- F on O's site in amorphous In-Ga oxide (In:Ga = 1:1), at an O site originally bonded to Ga at 1.98 Å, Ga at 2.04 Å, In at 2.16 Å, In at 2.54 Å, Fermi level at the conduction band minimum, against ½F2 and ½O2: HISS (remark: a learned potential made the glass; not checked against measurements; one site in one model) formation energy (charge +1) -0.42 eV, formation energy (charge -1) 0.65 eV
- interstitial O in amorphous In-Ga-Zn-O with an In:Ga:Zn atomic ratio of 5:1:6, at a site where it rests at charge 0 as a peroxide ion, with O bonded to In at 2.20 Å, In at 2.28 Å, In at 2.55 Å, and O bonded to In at 2.23 Å, In at 2.28 Å, Zn at 2.40 Å, Fermi level at the conduction band minimum, against ½O2: DD-PBE0 (remark: a learned potential made the glass; not checked against measurements, and a related check on crystals missed; one site in one model) formation energy (charge 0) 0.77 eV
- N_O defect in amorphous InGaZnO4 with a low mass density of 5.24 g cm⁻³, on a fourfold O site with Ga (1.86, 1.90 Å) and Zn (2.03, 2.27 Å) neighbors in the pristine host, Fermi energy at the conduction band edge, with respect to ½N2 and ½O2: HISS (remark: a learned potential made the glass; not checked against measurements, and a related check on crystals missed; a single hole may be bound too weakly; one site in one model) formation energy (charge 0) 4.76 eV
- CH2CCCHCHC adsorbed on the Ir(211) surface: optB88-vdW//rev-vdW-DF2 (remark: the same calculation in rev-vdW-DF2 missed its lab check) formation energy (against CH4(g) and H2(g)) 5.50 eV
- interstitial H in amorphous In-Ga-Zn oxide (In:Ga:Zn = 1:2:1), mean over sites, Fermi level at the conduction band minimum, against ½H2: hybrid DFT (HSE06) (remark: a learned potential made the glass; not checked against measurements) formation energy (charge +1) -0.47 eV, formation energy (charge -1, counting only the hydride at -1) 0.84 eV
- Ru(CH3)Cp adsorbed on Ru(0001): RPBE//rev-vdW-DF2 (remark: the same calculation in rev-vdW-DF2 missed its lab check) formation energy (against Ru(s), CH4(g) and H2(g)) 7.66 eV
- Mo(NH2)F5 on Mo/N-terminated β-Mo2N(001): rev-vdW-DF2 (remark: this method missed its lab check) formation energy (against Mo(s), HF(g), NH3(g) and H2(g)) -5.39 eV
- interstitial F in amorphous Ga-Zn-O with an Ga/Zn atomic ratio of 1/2, site where it relaxes to a fluoride ion in the -1 charge state, d(F–Zn) = 2.04, 2.11, 2.15 Å, E_F = E_C, μ_F = ½E(F2): HSE06 (relaxed in HSE06) (remark: a learned potential made the glass; not checked against measurements; one site in one model) formation energy (charge -1) -3.56 eV
- CNC(CH2)NC adsorbed on the Ni(111) surface: optB88-vdW//rev-vdW-DF2 (remark: the same calculation in rev-vdW-DF2 missed its lab check) formation energy (against CH4(g), NH3(g) and H2(g)) 6.02 eV
- star-C4 adsorbed on Al-terminated θ-CuAl2(001), star-C4: three bare carbon atoms around a fourth: rev-vdW-DF2 (remark: this method missed its lab check; the surface itself rearranges) formation energy (against CH4(g) and H2(g)) 8.43 eV
- Al(acac) adsorbed on Rh(211), acac: acetylacetonate: r2SCAN+rVV10//rev-vdW-DF2 (remark: the same calculation in rev-vdW-DF2 missed its lab check; the slab's lower magnetic state isn't used) formation energy (against Al(s), CH4(g), H2O(g) and H2(g)) 0.89 eV
- CH2CHCC adsorbed on the Mo(321) surface: RPBE//rev-vdW-DF2 (remark: the same calculation in rev-vdW-DF2 missed its lab check) formation energy (against CH4(g) and H2(g)) 3.98 eV
- O-site Cl in amorphous In-Zn mixed oxide ([In]:[Zn] = 1:3), on O site, pre-defect bond distances 2.02 Å to Zn and 2.11/2.11/2.45 Å to In, E_C − E_F = 0, w.r.t. ½Cl2 and ½O2: DFT (r2SCAN) (remark: a learned potential made the glass; not checked against measurements; one site in one model) formation energy (charge +1) 1.50 eV
- adsorbed CH2C on Al/Ni-terminated NiAl(110): RPBE//rev-vdW-DF2 (remark: the same calculation in rev-vdW-DF2 missed its lab check) formation energy (against CH4(g) and H2(g)) 3.32 eV
- F on O's site in amorphous In-Ga oxide (In:Ga = 2:1), at an O site originally bonded to Ga at 1.86 Å, Ga at 1.94 Å, In at 2.26 Å, Fermi level at the conduction band minimum, against ½F2 and ½O2: hybrid DFT (HSE06) (remark: a learned potential made the glass; not checked against measurements; one site in one model) formation energy (charge +1) -0.94 eV
- SiH2N(C(CH3)(NCH3))(CH3) on Si-terminated NiSi2(111): optB88-vdW//rev-vdW-DF2 (remark: the same calculation in rev-vdW-DF2 missed its lab check) formation energy (against CH4(g), NH3(g), SiH4(g) and H2(g)) 2.52 eV
- CH3CH adsorbed on the Co(0001) surface: r2SCAN+rVV10//rev-vdW-DF2 (remark: the same calculation in rev-vdW-DF2 missed its lab check) formation energy (against CH4(g) and H2(g)) 1.69 eV
- CH3C(CH2)N adsorbed on the W(110) surface: rev-vdW-DF2 (remark: this method missed its lab check) formation energy (against CH4(g), NH3(g) and H2(g)) 0.56 eV
- one added water molecule (whole or as two hydroxyls) in amorphous In-Ga oxide (In:Ga = 1:2), at a site beside a void where it rests at charge 0 as two hydroxyls, with O bonded to Ga at 1.86 Å, Ga at 2.09 Å, and O bonded to Ga at 1.89 Å, Ga at 2.07 Å, Fermi level at the conduction band minimum, against water vapour: HISS (remark: a learned potential made the glass; not checked against measurements, and a related check on crystals missed; without dispersion; one site in one model) formation energy (charge 0) -0.98 eV
- adsorbed CH3CH2CH on Si–Ti-terminated C54-TiSi2(131) (lattice constants ordered a < b < c): r2SCAN+rVV10//rev-vdW-DF2 (remark: the same calculation in rev-vdW-DF2 missed its lab check) formation energy (against CH4(g) and H2(g)) 1.46 eV
- Ti(HN(CH3)2)(N(CH3)2)N adsorbed on N/Ti-terminated TiN(100): optB88-vdW//rev-vdW-DF2 (remark: the same calculation in rev-vdW-DF2 missed its lab check) formation energy (against Ti(s), CH4(g), NH3(g) and H2(g)) 0.88 eV
- CH2CHCHCH adsorbed on Si-terminated tetragonal MoSi2(112): optB88-vdW//rev-vdW-DF2 (remark: the same calculation in rev-vdW-DF2 missed its lab check) formation energy (against CH4(g) and H2(g)) 3.24 eV
- O-site F in amorphous In-Zn mixed oxide ([In]:[Zn] = 5:1), mean over sites, Fermi level at the conduction band minimum, against ½F2 and ½O2: HISS (remark: a learned potential made the glass; not checked against measurements; some sites trap no further electrons) formation energy (charge +1) -1.35 eV
- F_O defect in a-In-Ga-Zn-O with a cation ratio of In:Ga:Zn = 3:1:2, original O coordination: 1 Zn at 1.98 Å, 1 Ga at 2.01 Å, 2 In at 2.08 and 2.18 Å, electron chemical potential at the CBM, referred to half a molecule each of F2 and O2: DD-PBE0 (remark: a learned potential made the glass; not checked against measurements; one site in one model; may include the glass's own relaxation) formation energy (charge +1) -0.37 eV, formation energy (charge -1) -0.02 eV
- molecular O2 trapped interstitially in an amorphous In/Ga/Zn oxide, In:Ga:Zn = 1:4:1, site: beside a void, species at charge 0: triplet O2, metal bonds: none for one O and In at 2.62 Å for the other, Fermi level: CBM, reference: O2 gas: hybrid DFT (HSE06) (remark: a learned potential made the glass; not checked against measurements, and a related check on crystals missed; without dispersion; one site in one model; includes a lasting rearrangement of the glass) formation energy (charge 0) 1.71 eV
- molecular O2 trapped interstitially in an amorphous In/Ga/Zn oxide, In:Ga:Zn = 5:1:3, at a site beside a void where it rests at charge 0 as a triplet O2 molecule, with O bonded to Zn at 2.47 Å, In at 2.64 Å, and O bonded to Zn at 2.40 Å, Fermi level at the conduction band minimum, against O2 gas: hybrid DFT (HSE06) (remark: a learned potential made the glass; not checked against measurements, and a related check on crystals missed; without dispersion; one site in one model; includes a lasting rearrangement of the glass) formation energy (charge -1) 0.85 eV
- interstitial F in amorphous In-Ga-Zn-O with an In:Ga:Zn atomic ratio of 2:1:2, at a site where it rests at charge -1 as a fluoride ion, with F bonded to Ga at 2.09 Å, Zn at 2.10 Å, In at 2.35 Å, Fermi level at the conduction band minimum, against ½F2: DFT (r2SCAN) (remark: a learned potential made the glass; not checked against measurements; one site in one model) formation energy (charge -1) -2.77 eV
- SiClF2/NbSi2(10-12) (Si-terminated): r2SCAN+rVV10//rev-vdW-DF2 (remark: the same calculation in rev-vdW-DF2 missed its lab check) formation energy (against HF(g), SiH4(g), HCl(g) and H2(g)) -4.21 eV
- +2 charge state of the peroxide created when holes self-trap in amorphous 2:3:1 In-Ga-Zn oxide, localized within a few Å of an O site at the valence band maximum, originally coordinated by two Zn (1.90, 1.92 Å) and one In (2.07 Å), Fermi level at the CBM, referenced to the pristine film: DD-PBE0 (remark: a learned potential made the glass; not checked against measurements, and a related check on crystals missed; one site in one model) formation energy (charge +2) 4.15 eV
- near-interfacial V_O in an amorphous HfO2/InGa3Zn2O8 bilayer, both layers amorphous, 6.3 Å from interface 2 in a-InGa3Zn2O8, coordinated by 3 Ga and 1 Zn, E_F at the a-InGa3Zn2O8 VBM, chemical potential referenced to O2 molecules: hybrid DFT (HSE06) (remark: one site in one model; not checked against measurements) formation energy (charge +1) 2.05 eV, formation energy (charge 0) 3.77 eV
- Rh(CH3C(O)CC(CH3)O)(acac) adsorbed on Al/Rh-terminated RhAl(110), acac: acetylacetonate: optB88-vdW//rev-vdW-DF2 (remark: the same calculation in rev-vdW-DF2 missed its lab check) formation energy (against Rh(s), CH4(g), H2O(g) and H2(g)) 8.86 eV
- O-site N in amorphous In-Zn mixed oxide ([In]:[Zn] = 1:2), O site whose first shell was In at 2.11, 2.13, 2.26 and 2.32 Å, electron chemical potential at the CBM, atomic chemical potentials set by ½N2 and ½O2: HISS (remark: a learned potential made the glass; not checked against measurements, and a related check on crystals missed; a single hole may be bound too weakly; one site in one model) formation energy (charge 0) 5.22 eV